{"compound": "InTeS", "space_group": "P21/c", "system": "(10-2) surface", "method": "r2SCAN+rVV10", "E_surf [J/m2]": 0.3}
{"compound": "Mg2Rh3Si", "space_group": "R-3m", "system": "(11-23) surface", "method": "r2SCAN", "E_surf [J/m2]": 1.6}
{"compound": "AsCuMg(113) slab", "space_group": "P4/nmm, no. 129", "method": "r2SCAN", "E_surf [J/m2]": 0.8}
{"compound": "Ca2ScSbO6", "space_group": "P21/c", "system": "(11-1) surface", "method": "r2SCAN", "E_surf [J/m2]": 1.4}
{"compound": "In₃Ir₂Sc₃(112̄0) slab", "space_group": "P6̄2m, no. 189", "method": "r2SCAN", "E_surf [J/m2]": 1.4}
{"compound": "AsInO₄(001) slab", "space_group": "I4₁/a, no. 88", "method": "r2SCAN", "E_surf [J/m2]": 0.7}
{"compound": "As₂Mg(301) slab", "space_group": "Pna2₁, no. 33", "method": "r2SCAN", "remark": "may be polar", "E_surf [J/m2]": 0.6}
{"compound": "In₃Nd₁₀Te₃(101̄0) slab", "space_group": "P6̄2m, no. 189", "method": "r2SCAN", "E_surf [J/m2]": 0.8}